L12 trititanium aluminide; HSE06 hybrid DFT (remark: doubtful); average electron speed at the Fermi level 3.244 10⁵ m/s
VPt [Pm-3m, cubic]; OFR2 (remark: doubtful); average electron speed at the Fermi level 3.092 10⁵ m/s; spin polarisation of the electronic states near the Fermi level 53.63 %
MgSn [P-6m2, hexagonal]; MS2 (remark: doubtful); average electron speed at the Fermi level 12.89 10⁵ m/s
NiAs-type chromium monotelluride; r2SCAN meta-GGA (remark: doubtful); average electron speed at the Fermi level 4.007 10⁵ m/s
AgSn₂ [R-3m, rhombohedral]; HSE06 hybrid DFT (remark: doubtful); average electron speed at the Fermi level 10.67 10⁵ m/s
Nb₂MoZn [P4/mmm, tetragonal]; BEEF-vdW (remark: doubtful); average electron speed at the Fermi level 3.866 10⁵ m/s
Ag₂ScGe [P4/mmm, tetragonal]; HSE06 hybrid DFT (remark: doubtful); average electron speed at the Fermi level 6.000 10⁵ m/s
L12 Pt₃Ag; r2SCAN+SOC (remark: doubtful); average electron speed at the Fermi level 3.592 10⁵ m/s
HfTi2Zn [P4/mmm]; TM (remark: doubtful); average electron speed at the Fermi level 1.958 10⁵ m/s
MgScGa₂ [P4/mmm, tetragonal]; DFT-LDA (remark: doubtful); average electron speed at the Fermi level 7.696 10⁵ m/s
Pd2AgSn [P4/mmm]; DFT-LDA (remark: doubtful); average electron speed at the Fermi level 7.125 10⁵ m/s
ScLa2Y [I-4m2]; r2SCAN+SOC; average electron speed at the Fermi level 2.474 10⁵ m/s
SrMg₂La [P4/mmm, tetragonal]; HSEsol (remark: doubtful); average electron speed at the Fermi level 3.358 10⁵ m/s
MoNiGe₂ [P4mm, tetragonal], cell parameters taken from MoNiCu₂; DFT (PBEsol); average electron speed at the Fermi level 4.134 10⁵ m/s; direction-averaged Drude plasma frequency 5.757 eV; Drude plasma frequency for light polarized in the basal plane 6.585 eV; bare c-axis plasma frequency ωp,c 3.566 eV; (ρλ)_avg over directions 8.739 10⁻¹⁶ Ω m²; in-plane ρ0 × λ (⊥ c) 6.933 10⁻¹⁶ Ω m²
MgAu₂Sn [P4/mmm, tetragonal]; WC (remark: doubtful); average electron speed at the Fermi level 11.40 10⁵ m/s
CaIn3 [Pm-3m]; MS1 (remark: doubtful); average electron speed at the Fermi level 10.02 10⁵ m/s
LiCu₃ [Pmm2, orthorhombic]; DFT (PBEsol) (remark: doubtful); average electron speed at the Fermi level 7.842 10⁵ m/s
Y₂InS [R-3m, rhombohedral]; DFT (PBEsol) (remark: doubtful); average electron speed at the Fermi level 4.533 10⁵ m/s
CdLaAuGa [F-43m, cubic]; DFT-LDA (remark: doubtful); average electron speed at the Fermi level 8.515 10⁵ m/s
Pd₃Rh [Pm-3m, cubic]; r2SCAN meta-GGA (remark: doubtful); average electron speed at the Fermi level 2.687 10⁵ m/s
CaZrCu₂ [P4/mmm, tetragonal], cell parameters taken from CaZrIr₂; optB88-vdW (remark: doubtful); average electron speed at the Fermi level 3.345 10⁵ m/s
MoGeO₂ [R-3m, rhombohedral], -2% [11-20] uniaxial strain; DFT (PBEsol); average electron speed at the Fermi level 6.170 10⁵ m/s; E(ε) − E(0) 3.076 meV atom⁻¹; uniaxial stress (+ tensile, − compressive) -4.737 GPa
TiRuNiZn [Pmmm, orthorhombic], cell parameters taken from ScRuNiZn; rSCAN; average electron speed at the Fermi level 3.397 10⁵ m/s; highest spin moment of any atom 0.000 μB
LaPt3 [Pm-3m], on the lattice of LaSn3; rSCAN (remark: doubtful); average electron speed at the Fermi level 3.917 10⁵ m/s
Zr₂MgAl [Cmmm, orthorhombic], cell parameters taken from Zr₂ZnAl; MS-PBEl (remark: doubtful); average electron speed at the Fermi level 3.170 10⁵ m/s
SrCaZnGa [F-43m, cubic], cell parameters taken from SrCaMgGa; HSE06 hybrid DFT (remark: doubtful); average electron speed at the Fermi level 7.289 10⁵ m/s
Au₃Cu [Pm-3m, cubic]; LDA (VWN); average electron speed at the Fermi level 8.190 10⁵ m/s
ZrAgZn [P-6m2]; r2SCAN-L; average electron speed at the Fermi level 3.858 10⁵ m/s
AuInAg₂ [P4mm, tetragonal], cell parameters taken from AuInSn₂; r2SCAN-L (remark: doubtful); average electron speed at the Fermi level 7.693 10⁵ m/s
Sc₂RuFe [P4/mmm, tetragonal]; r2SCAN meta-GGA (remark: doubtful); average electron speed at the Fermi level 3.145 10⁵ m/s; modulus of rigidity (Hill average) 41.23 GPa; E_VRH 109.3 GPa; elastic tensor component C11 174.5 GPa; elastic tensor component C12 43.61 GPa; elastic tensor component C13 82.11 GPa
Ba2CoGa [R3m], on the lattice of Ba2PtGa; DFT (PBEsol) (remark: doubtful); average electron speed at the Fermi level 1.888 10⁵ m/s
SrMgAu2 [P4/mmm], on the lattice of CaMgAu2; r2SCAN meta-GGA (remark: doubtful); average electron speed at the Fermi level 7.124 10⁵ m/s